Computed values

Calculations on an O vacancy in amorphous Ga2O3 (180-atom sample no. 2) with r²SCAN (remark: a learned potential made the glass; not checked against measurements) yield a mean relative energy of all O-site configurations, each locally relaxed only, vs. the lowest-energy structure found, charge +2 of 2.17 eV and a std. dev. of the energy over all O sites, charge +2, locally relaxed structures of 0.91 eV.